Computed values

Compound & Symmetry & Functional & Mass density [g/cm³] & Signed distance to the hull of all other phases (positive above) [meV atom⁻¹] & Cohesive energy [eV atom⁻¹] \\
\hline
Ba7O2(O2)5 & I4/mmm & DFT-r2SCAN & 5.69 & 11 & 4.76 \\